Computed values

RbVO(P2O7) in P21/c was studied in r2SCAN shifted to the HSE06 gap, where its long-wavelength limit of the optical refractive index n∞ equals 1.76, its ε_inf equals 3.08, its refractive index n (λ = 589 nm) equals 1.81, its optical anisotropy Δn in the long-wavelength limit equals 0.084, its double refraction for 589 nm light equals 0.106 and its Abbe no. equals 17.
RaSrMnWO6 in F-43m was studied in r2SCAN+U shifted to the HSE06 gap, where its long-wavelength limit of the optical refractive index n∞ equals 2.12, its ε_inf equals 4.48, its refractive index n (λ = 589 nm) equals 2.18, its Abbe no. equals 23, its direct absorption onset at α = 1 μm⁻¹ equals 3.40 eV and its calculated absorption threshold measured from the band-gap energy equals 0.18 eV.
C18H10N4O4Zn in P-1 was studied in HSE06, where its calculated minimum direct energy gap equals 3.79 eV and its calculated energy gap including spin-orbit interaction equals 3.67 eV.
TlCuRhCl6 in C2 was studied in r2SCAN+rVV10, where its net magnetic moment μ equals 0.11 μB/atom.
InTiF5 in Immm was studied in r2SCAN+U, where its band gap pressure coefficient equals -321 meV/GPa, its calculated V(dE_g/dV) equals 9.09 eV, its calculated rate of change of the minimum vertical gap with the natural logarithm of volume equals 8.45 eV and its K equals 28.4 GPa.
Within r²SCAN, Rh2AuBi2 in P4/mbm is found to have a wavelength of the reflectance dip of 520 nm and a R at the reflectance dip of 50 %.
BaFe2CmO5 in P4/mmm was studied in r2SCAN+U, where its absolute value of the spin moment μS at the Fe site (SOC included) equals 3.69 Bohr magnetons and its size of the spin moment μS per curium atom with spin-orbit interaction included equals 6.33 Bohr magnetons.
TlCr(SO4)2 in P-3 was studied in r2SCAN+U, where its electric field gradient Vzz at Tl equals 6.30 ×10²¹ V/m², its Tl quadrupolar asymmetry parameter ηQ equals 0.00, its electric field gradient Vzz at Cr equals -0.81 ×10²¹ V/m², its Cr quadrupolar asymmetry parameter ηQ equals 0.00, its magnitude of CQ(Cr) equals 2.95 MHz and its Cr NQR frequency ν_NQR (highest line) equals 1.48 MHz.
Within HSE06, SrGdCuTe2S in Cmcm is found to have a calculated minimum direct energy gap of 1.68 eV and a calculated energy gap including spin-orbit interaction of 0.98 eV.
Within r2SCAN shifted to the HSE06 gap, RbLiZnO2 in I-4m2 is found to have a direct absorption onset at α = 1 μm⁻¹ of 4.06 eV, a calculated absorption threshold measured from the band-gap energy of 0.13 eV, a direct absorption onset at α = 10 μm⁻¹ of 4.83 eV, a direct absorption coefficient at 589 nm of 0.00 per μm and a limiting efficiency of a 0.5-micrometre-thick solar cell based on the direct absorption spectrum of 0.0 %.
Within HSE06, GdBiO4 in P21/c is found to have a calculated band gap of 2.20 eV.
TbS2 (terbium disulfide) in P21/c was studied in r²SCAN, where its number of electrons in occupied 5d states per Tb atom equals 1.9, its number of electrons in occupied 3p states per S atom equals 4.5 and its sulfur 3p band centre (filled states only, valence band top at zero) equals -3.19 eV.
Within r2SCAN+rVV10, TaOsTe4 in Pmn21 is found to have a shortest Os–Te bond length of 2.67 angstrom and a shortest Ta–Te bond length of 2.68 angstrom.
Cs2NaAlBi2 in Ibam was studied in r2SCAN+rVV10 shifted to the HSE06 gap, where its calculated absorption threshold measured from the band-gap energy equals 0.15 eV, its direct absorption onset at α = 10 μm⁻¹ equals 1.91 eV, its direct absorption coefficient at 589 nm equals 15 per μm and its limiting efficiency of a 0.5-micrometre-thick solar cell based on the direct absorption spectrum equals 28.1 %.
Within r²SCAN, BaYCuS3 in P21/m is found to have a shear modulus of 32.8 GPa, an E-modulus of 82.7 GPa, a Poisson ratio of 0.26, a ρ of 4.40 g/cm³, a K of 56.9 GPa and a universal elastic anisotropy index of 0.29.
CaSc2Ga3 in P4/mmm was studied in r²SCAN, where its bulk modulus K equals 65 GPa.